We ran HSE06 on the Ag-Ni-Sn compound AgNiSn in P4_2/mmc, tetragonal and found that its calculated band gap is 0.0 eV.
We ran HSE06 on Al3P2Sb in I-4m2, tetragonal ((001)-plane biaxial strain: +1%) and found that its calculated band gap is 1.7 eV.
We ran PBEsol on CuGaTeS in Cc and found that its calculated band gap is 0.5 eV.
When SnHgCu2SSe3 in Cm, monoclinic is calculated with HISS+SOC, the calculated band gap is 0.9 eV.
When InSb in I4/m is calculated with HSE06, the calculated band gap is 0.0 eV. Experiment gives InSb (zincblende, F-43m) a band gap of 0.17 eV (300 K).
We ran WC+SOC on LaRhAu2 in I4/mmm and found that its calculated band gap is 0.0 eV.
When rubidium sodium magnesium oxide (RbNaMgO2) in C2/c, monoclinic ((001)-plane biaxial strain: -1.5%) is calculated with TM (remark: doubtful: the cell isn't fully relaxed), the calculated band gap is 2.8 eV.
We ran HSE06 on β-Mg2P2O7 and found that its calculated band gap is 7.5 eV.
When TiSnPtS6 in R3 (at 8 GPa) is calculated with rVV10, the calculated band gap is 0.0 eV.
We ran HSE06+D3(BJ) on TlSiS3 in P-31m, trigonal ((0001)-plane biaxial strain: +1.5%) and found that its calculated band gap is 0.9 eV.
We ran BLYP on RuCo2NiSi8 in P4/mmm (+2% biaxial strain in the (001) plane) and found that its calculated band gap is 0.0 eV.
We ran GW (G0W0 from r2SCAN) on rock-salt GeTe and found that its calculated band gap is 0.5 eV. In the lab, GeTe (amorphous) shows an optical gap of 0.7 eV (amorphous).